{"compound": "Cu2ZnSi2", "space_group": "C2/m", "system": "-1% biaxial strain in the (001) plane", "method": "r²SCAN", "calculated band gap [eV]": 0.0}
{"compound": "intermetallic VAu", "space_group": "P4/mmm", "method": "PBEsol", "min. optical phonon freq. at Γ (imag. as negative) [cm-1]": 160.1}
{"compound": "Al5P2AsSb2", "space_group": "I-4m2", "method": "r²SCAN", "second-order elastic constant C33 [GPa]": 107.0, "second-order elastic constant C44 [GPa]": 51.19, "Poisson's ratio from the Hill-averaged bulk and shear moduli": 0.260, "Vickers hardness (empirical model) [GPa]": 6.187, "aggregate compressional wave velocity V_P [km/s]": 5.989, "polycrystalline transverse sound velocity [km/s]": 3.411}
{"compound": "Ba3ZnP2O", "space_group": "P4/mmm", "method": "HSE06", "conduction-band effective mass [m0]": 0.47}
{"compound": "tantalum disulfide", "space_group": "R-3m", "system": "under 1 GPa", "method": "r²SCAN+D3(BJ)", "electronic density of states near the Fermi level (within about 0.2 eV) [states/eV per atom]": 0.497}
{"compound": "CBr2Se4", "space_group": "Pna21", "system": "+1.5% [010] uniaxial strain", "method": "v2-sregTM", "conduction-band effective mass [m0]": 0.55}
{"compound": "intermetallic Co5AlCu", "space_group": "I4mm", "method": "PBEsol", "volume [A^3/atom]": 11}
{"compound": "lead germanide Pb2Ge3", "space_group": "R3m", "method": "r²SCAN", "electronic density of states near the Fermi level (within about 0.2 eV) [states/eV per atom]": 0.138}
{"compound": "LaSc3Se6", "space_group": "Imm2", "method": "MACE-MPA-0+D3(BJ) (machine-learned potential)", "ΔH_f [eV atom⁻¹]": -1.7}
{"compound": "NaO2Cl", "space_group": "C2/c", "method": "HSE06", "calculated E_g (direct) [eV]": 4.348}
{"compound": "AgCu4S4", "space_group": "P-3m1", "method": "PBEsol", "volume [A^3/atom]": 16}
{"compound": "Sc4AgCu2Zn", "space_group": "R-3m", "method": "HSE06", "ΔH_f [eV atom⁻¹]": -0.3}
{"compound": "intermetallic HfPdNiAl", "space_group": "F-43m", "method": "PBEsol+DMFT", "maximum dynamically screened moment of a d shell in the paramagnetic state [μB]": 0.099, "largest instantaneous d-shell moment m_inst [μB]": 1.013, "quasiparticle mass enhancement factor m*/m_b": 1.169}
{"compound": "C4H5BrClN3", "space_group": "P-1", "system": "+4.5% biaxial strain in the (001) plane, other dimensions held", "method": "r²SCAN+rVV10", "calculated E_g (direct) [eV]": 2.768}
{"compound": "W6AgSe8", "space_group": "R-3", "method": "PBEsol", "ΔH_f [eV atom⁻¹]": -0.3}
{"compound": "Al2B5N4P3", "space_group": "Imm2", "method": "r²SCAN", "volume [A^3/atom]": 10}